Sr₂CoWO₆ (space group Fm3̄m, #225) ((001)-plane biaxial strain: -0.8%) was studied in PET-OMat-S (machine-learned potential), where its energy relative to the unstrained cell equals 1.173 meV/atom and its mean in-plane stress, positive in tension equals -1.827 GPa.

IrCo₄Ni₂ (space group R3m, #160) (-3% (0001) biaxial strain, out-of-plane dimension fixed) was studied in PET-OMat-S (machine-learned potential), where its energy relative to the unstrained cell equals 35.76 meV/atom and its mean in-plane stress, positive in tension equals -17.70 GPa.

hexagonal CdS (under +1.5% shear between [0001] and [112̄0]) was studied in LDA, where its energy relative to the unstrained cell equals 0.259 meV/atom and its shear stress equals 0.228 GPa.

B2 CoSi ((001)-plane biaxial strain: -1.5%) was studied in r²SCAN-L (remark: doubtful), where its energy relative to the unstrained cell equals 1.565 meV/atom.